Simulation summary

| formula | case | theory | remark | result |
|---|---|---|---|---|
| Si(100) 2×1 with both atoms of every dimer bearing one Br | etch step (*Si)2SiBr2 + Br(g) → (*Si)SiBr3 + *Si• (Br• breaking the Si-Si back bond; once the site has reacted with 1 Br2), 1.18 nm² slab cell | r²SCAN+rVV10 | includes the strain of a crowded layer; its electronic state is in doubt; one ligand starts as a bridge to another atom; other bonds change too; the saddle covers only part of the step | zero-point energy correction to the activation barrier, relative to the adsorbed state -0.01 eV |
| non-crystalline SiO₂ with 4.1 F atoms per square nanometre | ligand transfer F* + SiHCl(CH3)2 → Cl* + SiHF(CH3)2, which hands Cl to a top Si atom (originally bonded to 3 O and 1 F), 1.45 nm² slab cell | r²SCAN+rVV10 | one patch of a glass that a learned potential made | zero-point energy correction to the activation barrier, relative to the adsorbed state -0.02 eV; zero-point vibrational energy correction to the TS energy, with separated reactants as the zero of energy 0.02 eV; ΔZPE of adsorption before reaction 0.03 eV; zero-point vibrational energy correction to the overall reaction energy, separated reactants to separated products -0.02 eV |